First-principles data

Ru_4 cluster on the clean α-Al2O3(0001) surface (lowest form found, unreacted with the surface) was studied in HSE06+D3(BJ)//r²SCAN+rVV10 (remark: the same calculation in r2SCAN+rVV10 missed its lab check; the program warned about an electronic state; the flat form isn't level), where its binding energy per atom against isolated adatoms (positive if bound) equals 1.76 eV, its binding energy per atom against free atoms (positive if bound) equals 3.40 eV and its energy to split into adsorbed clusters of 2 and 2 atoms equals 3.22 eV. a 3-atom Ni cluster on Si(111), with one CH3 on each top Si atom (lowest form found, unreacted with the surface) was studied in r²SCAN+rVV10 (remark: this method missed its lab check; an atom lies within the surface; the flat form isn't level), where its binding energy per atom against isolated adatoms (positive if bound) equals 0.14 eV, its energy per atom relative to the bulk metal equals 0.66 eV and its binding energy per atom against free atoms (positive if bound) equals 4.19 eV. Within rev-vdW-DF2, a 5-atom Ti cluster on monolayer MoS2 (lowest form found, unreacted with the surface) (remark: the same calculation in r2SCAN+rVV10 missed its lab check; rests on an intact structure that is metastable against reacting with the surface) is found to have a binding energy per atom against isolated adatoms (positive if bound) of 1.34 eV, an energy to detach one atom as an isolated adatom of 1.78 eV, an energy per atom relative to the bulk metal of 1.32 eV, a binding energy per atom against free atoms (positive if bound) of 4.06 eV and an energy to split into adsorbed clusters of 3 and 2 atoms of 1.29 eV. Within PBEsol, cluster of 6 In atoms on Al(111) (lowest form found, unreacted with the surface) (remark: the same calculation in r2SCAN+rVV10 missed its lab check; a larger cell may hold a lower, longer shape; a cluster changed between flat and heaped in this method) is found to have a binding energy per atom against isolated adatoms (positive if bound) of 0.25 eV, an energy to detach one atom as an isolated adatom of 0.34 eV, a binding energy per atom against free atoms (positive if bound) of 2.76 eV, an energy to split into adsorbed clusters of 4 and 2 atoms of 0.45 eV and an energy to split into adsorbed clusters of 3 and 3 atoms of 0.48 eV. Within r²SCAN+rVV10, a 3-atom Al cluster on α-cristobalite SiO2(101) with 4.9 single silanols per nm² (lowest form found, unreacted with the surface) (remark: this method missed its lab check; rests on an intact structure that is metastable against reacting with the surface) is found to have a binding energy per atom against isolated adatoms (positive if bound) of 1.04 eV, an energy to detach one atom as an isolated adatom of 2.00 eV, an energy per atom relative to the bulk metal of 1.98 eV and a binding energy per atom against free atoms (positive if bound) of 1.76 eV. Rh_3 on a bare (110)-oriented rutile TiO2 substrate (lowest form found, unreacted with the surface) was studied in r²SCAN+rVV10 (remark: this method missed its lab check; depends on the slab's thickness), where its binding energy per atom against isolated adatoms (positive if bound) equals 0.82 eV, its energy to detach one atom as an isolated adatom equals 1.20 eV, its energy per atom relative to the bulk metal equals 2.32 eV and its binding energy per atom against free atoms (positive if bound) equals 3.47 eV. Within r²SCAN+rVV10, a 3-atom Fe cluster on Ru(0001) (lowest form found, unreacted with the surface) (remark: this method missed its lab check; its magnetic state differs between methods) is found to have a binding energy per atom against isolated adatoms (positive if bound) of 0.11 eV, an energy to detach one atom as an isolated adatom of 0.27 eV, an energy per atom relative to the bulk metal of 0.41 eV and a binding energy per atom against free atoms (positive if bound) of 4.48 eV. the m-HfO2(-111)-supported Zn_4 cluster (bare support) (lowest form found, unreacted with the surface) was studied in r²SCAN+rVV10 (remark: this method missed its lab check), where its binding energy per atom against isolated adatoms (positive if bound) equals 0.25 eV, its energy to detach one atom as an isolated adatom equals 0.26 eV, its energy per atom relative to the bulk metal equals 0.90 eV, its binding energy per atom against free atoms (positive if bound) equals 0.78 eV and its energy to split into adsorbed clusters of 2 and 2 atoms equals 0.73 eV. a 5-atom Al cluster on bare TiN(111), ending in Ti (lowest form found, unreacted with the surface) was studied in r²SCAN+rVV10 (remark: this method missed its lab check; a larger cell may hold a lower, longer shape; the slab's magnetism may be an artefact), where its binding energy per atom against isolated adatoms (positive if bound) equals 0.56 eV, its energy to detach one atom as an isolated adatom equals 1.01 eV, its energy per atom relative to the bulk metal equals -0.63 eV, its binding energy per atom against free atoms (positive if bound) equals 4.37 eV and its energy to split into adsorbed clusters of 3 and 2 atoms equals 1.15 eV. Within r²SCAN+rVV10, monolayer MoSe2 with an adsorbed W_4 cluster (lowest form found, unreacted with the surface) (remark: this method missed its lab check; rests on an intact structure that is metastable against reacting with the surface) is found to have a binding energy per atom against isolated adatoms (positive if bound) of 2.77 eV, an energy to detach one atom as an isolated adatom of 4.75 eV, an energy per atom relative to the bulk metal of 4.00 eV, a binding energy per atom against free atoms (positive if bound) of 4.35 eV and an energy to split into adsorbed clusters of 2 and 2 atoms of 6.01 eV. Within r²SCAN+rVV10, a cluster of 6 Ta atoms on the clean (100) surface of distorted cubic TaN (lowest form found, unreacted with the surface) (remark: this method missed its lab check; rests on an intact structure that is metastable against reacting with the surface; the slab's magnetism may be an artefact; a soft, vacancy-free slab, unlike the real crystal) is found to have a binding energy per atom against isolated adatoms (positive if bound) of 1.91 eV, an energy to detach one atom as an isolated adatom of 2.95 eV, an energy per atom relative to the bulk metal of 1.30 eV, a binding energy per atom against free atoms (positive if bound) of 7.01 eV, an energy to split into adsorbed clusters of 4 and 2 atoms of 2.86 eV and an energy to split into adsorbed clusters of 3 and 3 atoms of 4.06 eV. Within HSE06+D3(BJ)//r²SCAN+rVV10, an adsorbed platinum cluster of 4 atoms on clean AlN(10-10) (lowest form found, unreacted with the surface) (remark: the same calculation in r2SCAN+rVV10 missed its lab check; a larger cell may hold a lower, longer shape) is found to have a binding energy per atom against isolated adatoms (positive if bound) of 0.55 eV, a binding energy per atom against free atoms (positive if bound) of 4.61 eV and an energy to split into adsorbed clusters of 2 and 2 atoms of 1.40 eV. Within HSE06+D3(BJ)//r²SCAN+rVV10, monolayer WSe2 with an adsorbed Ta_6 cluster (lowest form found, unreacted with the surface) (remark: the same calculation in r2SCAN+rVV10 missed its lab check; rests on an intact structure that is metastable against reacting with the surface) is found to have a binding energy per atom against isolated adatoms (positive if bound) of 3.33 eV and an energy to split into adsorbed clusters of 4 and 2 atoms of 6.59 eV. Pt_2/graphene (lowest form found, unreacted with the surface) was studied in r²SCAN+rVV10 (remark: this method missed its lab check), where its binding energy per atom against isolated adatoms (positive if bound) equals 0.76 eV, its energy to detach one atom as an isolated adatom equals 1.52 eV, its energy per atom relative to the bulk metal equals 3.61 eV and its binding energy per atom against free atoms (positive if bound) equals 2.50 eV. Within HSE06+D3(BJ)//r²SCAN+rVV10, a 6-atom Cu cluster on bare bixbyite In2O3(111) (lowest form found, unreacted with the surface) (remark: the same calculation in r2SCAN+rVV10 missed its lab check) is found to have a binding energy per atom against isolated adatoms (positive if bound) of 0.26 eV and a binding energy per atom against free atoms (positive if bound) of 2.56 eV. Within r²SCAN+rVV10, a 3-atom Cu cluster on the β-Si3N4(10-10) surface with NH2 and NH groups at 4.5 and 4.5 per nm², respectively (lowest form found, unreacted with the surface) (remark: this method missed its lab check; may include a change of the surface itself) is found to have a binding energy per atom against isolated adatoms (positive if bound) of 1.04 eV. Within r²SCAN+rVV10, a 2-atom Cu cluster on bare Si0.5Ge0.5(100), with buckled dimers (p(2×2)) (lowest form found, unreacted with the surface) (remark: this method missed its lab check) is found to have a binding energy per atom against isolated adatoms (positive if bound) of 0.27 eV, an energy to detach one atom as an isolated adatom of 0.53 eV, an energy per atom relative to the bulk metal of 0.79 eV and a binding energy per atom against free atoms (positive if bound) of 3.34 eV. Within PBEsol, a 6-atom Mn cluster on W(110) (lowest form found, unreacted with the surface) (remark: the same calculation in r2SCAN+rVV10 missed its lab check) is found to have a binding energy per atom against isolated adatoms (positive if bound) of 0.38 eV, an energy to detach one atom as an isolated adatom of 0.58 eV, a binding energy per atom against free atoms (positive if bound) of 4.29 eV, an energy to split into adsorbed clusters of 4 and 2 atoms of 0.89 eV and an energy to split into adsorbed clusters of 3 and 3 atoms of 0.80 eV. cluster of 3 Al atoms on Ti(0001) (lowest form found, unreacted with the surface) was studied in r²SCAN+rVV10 (remark: this method missed its lab check; the slab's magnetism may be an artefact), where its binding energy per atom against isolated adatoms (positive if bound) equals 0.27 eV, its energy to detach one atom as an isolated adatom equals 0.47 eV, its energy per atom relative to the bulk metal equals -0.19 eV and its binding energy per atom against free atoms (positive if bound) equals 3.93 eV. Within RPBE, Ni_3 supported on bare W2N(001) with the tetragonal β-Mo2N structure (lowest form found, unreacted with the surface) (remark: the same calculation in r2SCAN+rVV10 missed its lab check; rests on an intact structure that is metastable against reacting with the surface; the surface is metastable, as it has a lower form) is found to have a binding energy per atom against isolated adatoms (positive if bound) of -0.01 eV, an energy to detach one atom as an isolated adatom of 0.50 eV, an energy per atom relative to the bulk metal of 0.23 eV and a binding energy per atom against free atoms (positive if bound) of 3.90 eV. 6-atom Cu cluster on the clean buckled-dimer Ge(100)-p(2×2) surface (lowest form found, unreacted with the surface) was studied in HSE06+D3(BJ)//r²SCAN+rVV10 (remark: the same calculation in r2SCAN+rVV10 missed its lab check; an atom lies within the surface; includes the cost of raising sunken adatoms to the surface), where its binding energy per atom against isolated adatoms (positive if bound) equals 0.39 eV. Within PBEsol, a 6-atom Ag cluster on bare wurtzite ZnO(10-10) (lowest form found, unreacted with the surface) (remark: the same calculation in r2SCAN+rVV10 missed its lab check) is found to have a binding energy per atom against isolated adatoms (positive if bound) of 0.99 eV, an energy to detach one atom as an isolated adatom of 1.00 eV, an energy per atom relative to the bulk metal of 0.91 eV, a binding energy per atom against free atoms (positive if bound) of 2.18 eV, an energy to split into adsorbed clusters of 4 and 2 atoms of 0.60 eV and an energy to split into adsorbed clusters of 3 and 3 atoms of 1.07 eV.